{"formula": "[Mo(OH)₂(H₂O)₄]+ in water", "case": "octahedral, quartet", "xc": "ωB97M-V/SMD//B3LYP-D4 with no outer waters", "Wiberg bond order of the Mo–hydroxide bond": 0.65, "smallest WBI between Mo and a coordinated water molecule": 0.26, "largest Mo–water Wiberg bond order": 0.32}